At the detailed balance with unit sticking on r2SCAN+rVV10//rev-vdW-DF2 level, the CHCCHCHCHO/Mo(110) adsorption system (remark: the same calculation in rev-vdW-DF2 missed its lab check on binding energies) shows a log10 of the desorption rate constant in s⁻¹ at 200 °C of -51.8, a log10 of the desorption rate constant in s⁻¹ at 300 °C of -39.1 and a log10 of the desorption rate constant in s⁻¹ at 400 °C of -30.3.
According to detailed balance with unit sticking on RPBE//rev-vdW-DF2, atomic F adsorbed on Si-terminated tetragonal WSi2(112) (remark: the same calculation in rev-vdW-DF2 missed its lab check on binding energies) has a log10 of the desorption rate constant in s⁻¹ at 200 °C of -40.9, a log10 of the desorption rate constant in s⁻¹ at 300 °C of -31.2 and a log10 of the desorption rate constant in s⁻¹ at 400 °C of -24.4.